Calculated properties

When an O vacancy with added F (charge +1; 0.9 Å into the amorphous InGaZnO4 from the interface; nearest its centre are F at 0.0 Å, In at 2.1 Å and Zn at 2.1 Å) in a stack of a-HfO2 on a-InGaZnO4 is calculated with PBEsol on HSE06 geometries (remark: atoms' shifts narrowly missed their lab check; one small model of the interface; includes a wider rearrangement of the stack), the defect-induced initial-state O 1s binding-energy shift for one atom 3.6 Å from the defect center (3rd highest value among 3 site types at that distance) is -0.38 eV, the initial-state ΔBE(O 1s) due to the defect (single atom, 2nd highest ΔBE of 3 site types 3.6 Å from defect center) is -0.07 eV and the initial-state O 1s binding-energy shift caused by the defect (mean over 2 atoms 3.6 Å from the defect's centre, the highest in value of 3 sorts there) is 0.07 eV.
When the reactant-side complex on the gas-phase abstraction pathway from IrH(PF3)4 + Cl to Ir(PF3)4 + HCl (doublet) is calculated with PW6B95-D3(BJ)//ωB97X-D3(BJ) (remark: not checked against measurements; strong spin-orbit coupling is left out), the enthalpy change from the free reactants at 298 K is -116.1 kJ/mol.
We ran r²SCAN on a Zn atom (bonded to 4 O; 3.24 Å from the defect) at an O vacancy holding two H (charge +2; as one H on metal and a hydroxyl; the missing O was bonded to 2 In and 2 Zn; nearest metals In at 1.9 Å, Zn at 2.1 Å, Zn at 2.2 Å, Ga at 3.1 Å and In at 3.2 Å) in amorphous indium gallium zinc oxide with an atomic ratio of In:Ga:Zn = 1:1:4 (remark: such values missed their lab check; a learned potential made the glass) and found that its ⁶⁷Zn C_Q is 39.2 MHz and its asymmetry ηQ of the quadrupole coupling tensor is 0.42.
We ran PBE0-D3(BJ)/SMD//B3LYP-D4 on the aqueous cleavage of the Nb-O bond of NbO(OH)2-ONbO(OH)2 (a cluster model of Nb2O5) by F⁻ (3 further explicit waters, etchant at 1 mol/L, a path on which the metal first binds the new group) (remark: this method missed its lab check; rough, as its top isn't a saddle; the metal has fewer neighbors than in many solids, so may react far more easily than its film; the metal may hold too few waters; ωB97M-V's barriers on metals are below measured ones; forms with a further bridge, which can be much lower, were left out) and found that its activation free energy at 25 °C (largest rise from the reactants or any earlier minimum) is 36.2 kJ/mol and its log10 of the reaction rate per bond in 1/s from the Eyring equation at 25 °C with 1 M etchant is 6.5.
When B_{C}-Cl_{C} in 4H-carborundum (4H polytype, charge -1, C1 symmetry, atom: the defect's B, with 4 Si as neighbours) is calculated with r²SCAN, the ωE (stiffest axis, all other atoms clamped) is 879 1/cm, the ν̃_E (intermediate-stiffness axis, all other atoms fixed) is 822 1/cm and the Einstein wavenumber along the softest principal axis (all other atoms fixed) is 761 1/cm.
We ran HSE06 ΔSCF on r²SCAN+rVV10 geometries on a C atom (in C4H10Ga; bonded to 3 H and C; C-C 1.53 Å) of the adsorbed product of the step O-H* + GaEt3 → O-GaEt2* + C2H6 on hydroxylated β-Ga2O3(010), with 5.8 terminal OH and 5.8 bridging OH per nm² (coverage 0.73 per nm²) (remark: its lab check passed, but had no case like this; the product may have lower forms) and found that its BE(C 1s) relative to E_vac of the surface prior to adsorption (single-line experimental calibration) is 289.93 eV.
We ran r²SCAN on sulfur substituted on an Si site at the coincidence interface of tetragonal MoSi2(110) with TiN(001) (one solute atom per 1.06 nm², matched at 6:12 surface cells, rotated by 1.7°, TiN strained by 2.7% and -3.8%) (remark: not checked against measurements; an idealized interface, with no sites tried inside the TiN) and found that its EFS^seg, bulk MoSi2 substitutional site to MoSi2 fracture surface (negative if bound) is -2.69 eV.
We ran r²SCAN on an O atom (bonded to 1 In and 2 Ga; 3.77 Å from the defect) at an O vacancy with one H 4.3 Å away (charge +1; as H on metal; the missing O was bonded to 1 In and 2 Ga; the metals nearest to the vacant site are Ga at 1.9 Å, In at 2.0 Å, Ga at 2.3 Å, In at 2.9 Å and Ga at 3.5 Å) in non-crystalline In-Ga oxide of metal composition In:Ga = 1:2 (remark: such values missed their lab check; a learned potential made the glass) and found that its ¹⁷O NMR quadrupolar coupling parameter C_Q is 4.04 MHz and its asymmetry ηQ of the quadrupole coupling tensor is 0.38.
When a free-standing [110] nanowire (d = 1.07 nm) of AuAl2 (gold dialuminide) in Fm-3m (21 atoms per repeat, as Al14Au7) is calculated with PBEsol on rescaled r²SCAN geometries (remark: partly reconstructed from the ideal cut), the DOS at EF is 0.386 states/(eV atom).
When Au_{Si}-Ga_{Si} in Si (elemental silicon) (charge +1, spin 1/2, about Cs symmetry, nucleus: Si with 3 Si at 2.33 to 2.37 Å and 1 Au at 2.44 Å, 4.09 Å from the atom with the most spin, mean of 2 alike) is calculated with HSE06, the N↑ − N↓ in the atom's Voronoi cell is 0.077 electrons, the site-projected net spin of s character (PAW sphere) is 0.003 electrons, the atomic p spin population ρp (PAW sphere) is 0.026 electrons and the d-orbital spin population in the atom's PAW sphere is 0.003 electrons.
We ran LC-ωPBE-D3(BJ)/SMD//B3LYP-D4 on the aqueous oxidation of the Si-Ge bond of Si(OH)-Ge at a corner of a ten-atom cage cut from silicon and capped with H, as on a (111) face, with Si elsewhere (a cluster model of SiGe) by H2O2 (3 further explicit waters, etchant at 1 mol/L, multistep oxidation) (remark: this method missed its lab check; ωB97M-V's barriers for Ge and SiGe are far above those from measured etch rates) and found that its activation free energy at 25 °C (largest rise from the reactants or any earlier minimum) is 114.7 kJ/mol and its log10 of the reaction rate per bond in 1/s from the Eyring equation at 25 °C with 1 M etchant is -7.3.
We ran HISS on Cl on O's site in amorphous In-Ga oxide (In:Ga = 1:5) (mean over sites) (remark: a learned potential made the glass; not checked against measurements; the sites that gave a value needn't be typical) and found that its Fermi level, counted upwards from the conduction band minimum, at which the ion takes two electrons and parts into a neutral O vacancy and a distant ion (charge +1) is 0.15 eV.
We ran HSE06 on Mg_{Zr}-Si_{Zr} in monoclinic zirconium(IV) oxide (charge -1, spin 1/2, about C1 symmetry, nucleus: O with 3 Zr at 2.06 to 2.18 Å, 2.51 Å from the atom with the most spin) (remark: this charge is never the stable one) and found that its ¹⁷O Fermi contact term is -17.1 MHz, its A_dip(¹⁷O) (A∥ = A_iso + 2A_dip) is -14.2 MHz, its N↑ − N↓ in the atom's Voronoi cell is 0.081 electrons, its site-projected net spin of s character (PAW sphere) is 0.003 electrons and its atomic p spin population ρp (PAW sphere) is 0.072 electrons.
We ran rev-vdW-DF2//r²SCAN+rVV10 on the reaction O-H* + InEt3 → O-InEt2* + C2H6 (first ligand exchange) on hydroxylated α-Al2O3(0001), with 15.3 bridging OH per nm² (1.37 nm² cell) (remark: r2SCAN+rVV10 missed its lab check on barriers) and found that its intrinsic activation energy (adsorbed state to transition state) is 0.99 eV, its energy of the activated complex with the isolated reactants taken as zero is -0.22 eV, its reverse energy barrier from the product state before desorption is 1.70 eV and its effective barrier with desorption included (largest climb from any state to a later one along the reaction path) is 0.99 eV.
When the gas-phase abstraction Rh(EtCp)(cod) + OH → Rh(cyclo[CH2CH2CHCHCH2CHCHCH])(EtCp) + H2O (cod: 1,5-cyclooctadiene) is calculated with ωB97X-D3(BJ), the activation entropy at 298 K and 1 bar relative to the separated reactants on the doublet surface is -145.7 J/(mol K) and the ΔZPVE from the separated reactants to the doublet TS is -4.2 kJ/mol.
When a surface Si atom (bonded to 4 O, and to O of the adsorbate; 1.5 Å below the adsorbate-free surface's top heavy atom) beside intact adsorbed O3 on amorphous SiO2 after drying, with 1.4 free OH/nm² and exposed, strained Si centers (coverage 0.69 per nm²) is calculated with r²SCAN ΔSCF on r²SCAN+rVV10 geometries (remark: its lab check passed, but had no case like this; one small patch, and a learned potential made the glass; the surface is metastable, as it has a lower form), the Si 2p3/2 initial-state shift vs. the substrate line is 0.91 eV.
When the perfect screw dislocation in InP in F-43m (Burgers vector 1/2⟨110⟩, line along ⟨110⟩, core structure: shuffle set, in the middle of a six-membered ring, dipole array with cores 20 Å apart) is calculated with HSE06 on r²SCAN geometries (remark: this method missed its lab check), the E_HOMO − E_VBM(bulk), with bulk Eg = 1.36 eV is 0.16 eV and the lowest empty electronic level referenced to the bulk Ev (Eg,bulk = 1.36 eV) is 1.15 eV.
We ran HSE06 ΔSCF on r²SCAN+rVV10 geometries on an N atom (in C2H6N; bonded to 2 C, and to Hf of the surface) of the adsorbed product of the step Zr(NMe2)4 → Zr(NMe2)3* + NMe2* on bare monoclinic HfO2(-111) (coverage 0.76 per nm²) (remark: its lab check passed, but had no case like this; the product may have lower forms) and found that its BE(N 1s) relative to E_vac of the surface prior to adsorption (single-line experimental calibration) is 402.08 eV.
When the reaction [Sr(H2O)9]²⁺ + C4H4O6²⁻ ⇌ [Sr(C4H4O6)(H2O)6] + 3 H2O in aqueous solution (ligand, in any protonation state: L-tartrate) is calculated with r²SCAN-D4/SMD//B3LYP-D4 with 12 explicit outer waters (remark: the same calculation in ωB97M-V/SMD missed its lab check; the method's mean absolute error on like measurements is 2.9 log units), the lg K for complex formation at 25 °C is 2.2.
We ran HSE06 on r²SCAN+rVV10 geometries on zinc blende Zn0.67Mg0.33O with Se on 2.08% of the anion sites (stress-free, one quasi-random Zn32Mg16O47Se cell) (remark: this method missed its lab check) and found that its calculated band gap (counting any defect levels) is 2.7 eV.
When Ga_{Mg}-N_{O} in MgO (magnesium monoxide) (charge 0, C4v symmetry, atom: the defect's N, with 1 Ga and 5 Mg as neighbours) is calculated with r²SCAN, the ωE (stiffest axis, all other atoms clamped) is 660 1/cm, the ν̃_E (intermediate-stiffness axis, all other atoms fixed) is 583 1/cm and the Einstein wavenumber along the softest principal axis (all other atoms fixed) is 582 1/cm.
We ran binary-encounter-Bethe (BEB) theory on G0W0 levels//ωB97X-D3(BJ) on gaseous ZrMe3 (name: trimethylzirconium) (remark: not checked against measurements) and found that its total electron ionization cross section at 50 eV is 16.1 Å², its total electron ionization cross section at 70 eV is 16.5 Å², its total electron ionization cross section at 100 eV is 15.6 Å², its total electron ionization cross section at 200 eV is 12.0 Å², its total electron ionization cross section at 500 eV is 6.86 Å² and its total electron ionization cross section at 1000 eV is 4.12 Å².
We ran PBE0-D3(BJ)//ωB97X-D3(BJ) on an intermediate in the gas-phase exchange of ligands between Pt(CH2CHCH2)2 and Si2H6 to give PtH(CH2CHCH2) and CH2CHCH2SiH2SiH3 (singlet, whose only reacting bonds are the old Pt-C and the new Pt-H) (remark: not checked against measurements) and found that its enthalpy change from the free reactants at 298 K is -25.6 kJ/mol.
When Y migration by the vacancy mechanism in NbAl3 in I4/mmm (on Al's site, paired with a vacancy of Al, rich limits set by the pure elements or spontaneous vacancies, ignoring other compounds) is calculated with optB86b-vdW on r²SCAN geometries (remark: the same calculation in r2SCAN missed its lab check; diffusion in real samples may be far faster), the Q with thermal equilibrium vacancies (Nb-rich limit) is 2.92 eV and the Q with thermal equilibrium vacancies (Al-rich limit) is 3.48 eV.